Simulation summary

AlN(10-10) + 8.6 Cl/nm² (adsorbed on the bare surface), periodic surface cell, 0.93 nm² in area
functional: r2SCAN+rVV10
remark: a rebuilt layer, which a real surface needn't reach
average Bader charge, before surface modification, on surface Al atoms that receive 2 added Cl: 2.44 e
mean Bader charge of surface Al bonded to 2 added Cl, after modification: 2.49 e
starting mean length of the surviving Al–N back bonds at surface Al to which 2 added Cl will be bonded: 1.833 angstrom
average backbond length to N after the modification for surface Al bound to 2 of the added Cl (intact backbonds only): 1.950 angstrom

reaction Mo(C6H6)2* → Mo(cyclo[CCHCHCHCHCH])(C6H6)* + H* on Mo(321) precovered with 10.8 O per nm², slab area 1.67 × 10⁻¹⁴ cm² per cell
functional: r2SCAN+rVV10//rev-vdW-DF2
remark: the same calculation in rev-vdW-DF2 missed its lab check on clean surfaces' barriers; any barrier to entering the layer is left out
TS energy vs. gas-phase reactant: -0.94 eV

rutile TiO2, F-F pair (F_O–F_O), charge +1, spin 1/2, about C1 symmetry, nucleus: F with 3 Ti at 2.12 to 2.14 Å, part of the defect, 6.78 Å from the atom with the most spin
functional: DD-PBE0 on HSE06 geometries
remark: this charge is never the stable one
isotropic part of the fluorine-19 hyperfine coupling: -0.06 MHz
¹⁹F dipolar hyperfine coupling T (A∥ = A_iso + 2T): 0.21 MHz
spin density integrated over the atom's Voronoi cell: 0.000 electrons

Cu [Fm-3m, #225], (111) cleavage through a layer of substitutional In on Cu sites, In in the uncleaved crystal, In areal density 6.03 nm⁻², i.e. 1 per 3 primitive 2D cells, uncharged cell, interlayer spacing 2.06 Å at the cut
functional: DFT (r2SCAN)
Bader charge on In: 0.41 e
shortest indium-copper distance: 2.527 angstrom
out-of-plane expansion at the sheet: 0.34 angstrom

F ingress at the Si-terminated (021) face of ZrSi2, axis convention c < a < b, Γ_F = 9.8 nm⁻² (6 atoms per cell), only the most weakly bound adatom moves, most stable surface site → most stable site 0–2.58 Å deep
functional: BEEF-vdW on rescaled rev-vdW-DF2 geometries
remark: not checked against measurements; a whole plane shifted sideways, so it may depend on the slab's size; the saddle leads to a state with another adatom moved
zero-point-exclusive overall barrier height: 4.11 eV

α-Al2O3, C at the O position (C_O), net spin moment: 1 μB for charge -1, 0 μB for charge -2, metastable defect configuration for charge -1
functional: hybrid DFT (HSE06)
remark: from an extrapolated curve; such barriers missed their lab check, and real ones can be far lower
classical thermal barrier for hole capture from the 1D configuration-coordinate model, starting charge state -2: 1.72 eV

MgZnO2 (Pmc2₁) containing 6.6×10²⁰ cm⁻³ Zr dopants on Mg sites (Zr occupancy of 3.12% of the Mg sites), neutral dopants arranged periodically in an ordered alloy, fixed undoped r2SCAN cell, without spin-orbit interaction
functional: DFT (r2SCAN)
remark: not checked against measurements
⟨E⟩ − E_VBM of the lowest Zr d conduction-band level: 4.68 eV
onset of the lowest Zr d-derived states in the conduction band above the valence band maximum: 4.62 eV
E_top − E_VBM of the lowest Zr d resonance in the conduction band: 4.74 eV
occupation of the first Zr d level within the conduction band: 0.0 %
zirconium share of the lowest Zr d band in the conduction band: 66 %

CH3Cl adsorbed on Al-terminated NiAl(100)
functional: detailed balance with unit sticking on r2SCAN+rVV10//rev-vdW-DF2
remark: the same calculation in rev-vdW-DF2 missed its lab check on binding energies
log10 of the desorption rate constant in s⁻¹ at 200 °C: 9.7
log10 of the desorption rate constant in s⁻¹ at 300 °C: 10.5
log10 of the desorption rate constant in s⁻¹ at 400 °C: 11.1